* rubidium osmium vanadium oxide (RbOsV2O8) [P-1, triclinic]: HSE06 computed Eg^dir 2.04 eV
* Ni-Rh-Pt compound Ni6Rh5Pt [Immm, orthorhombic]: r2SCAN + spin-orbit coupling orbital moment μL of Pt for b-axis magnetisation 0.102 μ_B
* C15 MgCu2: rev-vdW-DF2 longitudinal sound velocity 4.96 km s⁻¹, shear-wave speed 2.53 km s⁻¹, TD 346 K; vs experimental value: Debye temperature = 332 K (C15)
* NaZnPO4 [P2_1/c, monoclinic], temp. 300 K: r2SCAN wavenumber below which vibrational modes carry 90% of the heat current 117 cm^-1
* Ba2In2O5 [Ima2], Ba on In's site, site 4b at 0.25 0.56 0.03, in the growth that favours it most: r2SCAN with HSE06 band edges (remark: further charges may be stable) formation energy in the 0 charge state with the Fermi level at the valence band maximum 1.51 eV, formation energy in the -1 charge state with the Fermi level at the valence band maximum 2.43 eV
* Zr-Fe-Zn compound Zr4FeZn3 [P4/mmm, tetragonal]: r2SCAN + spin-orbit coupling orbital contribution to the Fe magnetic moment with spins oriented along the c axis 0.040 μ_B, iron orbital moment m_orb for S ∥ a 0.033 μ_B
* Sr3Co2O4Cl2 [I4/mmm, tetragonal]: r2SCAN+U rms displacement of Sr along c at 298 K 0.087 Å, Sr RMS displacement ⊥ c at 298 K 0.081 Å, rms displacement of Co along c at 298 K 0.093 Å, Co RMS displacement ⊥ c at 298 K 0.066 Å, rms displacement of O along c at 298 K 0.107 Å, O RMS displacement ⊥ c at 298 K 0.077 Å
* lithium magnesium osmium hydride (LiMg4Os2H13) [P6_3/mmc, hexagonal], Mössbauer signal from 189Os nuclei: r2SCAN quadrupolar coupling constant at the Os nucleus 0.06 mm/s, osmium electric field gradient (Vzz) 0.085 ×10²¹ V/m², electric field gradient asymmetry η at the osmium nucleus 0.00
* Y8AuSb3Te4 [R-3m, rhombohedral], Mössbauer signal from 197Au nuclei: r2SCAN+rVV10 Au quadrupole splitting -1.47 mm/s, gold electric field gradient (Vzz) -13.9 ×10²¹ V/m², electric field gradient asymmetry η at the gold nucleus 0.00
* YCuOSe [P4/nmm]: GW (G₀W₀@r2SCAN) computed Eg^dir 2.58 eV, computed SOC-corrected band gap 2.53 eV, computed smallest direct gap including spin–orbit coupling (SOC) 2.53 eV; vs experimental value: optical gap = 2.58 eV (polycrystal, bulk), optical gap = 2.58 eV (polycrystal, bulk sample)
* PbS(100)/Cu2CdGeSe4(001): r2SCAN+rVV10 with HSE06 band edges conduction band offset (PbS relative to Cu2CdGeSe4) -0.36 eV
* V-Cr-Mn compound V3Cr3Mn2 [Pmmm, orthorhombic]: r2SCAN + spin-orbit coupling anisotropy constant K 0.018 MJ/m³, magnetic anisotropy energy (MAE) 0.0015 meV per magnetic atom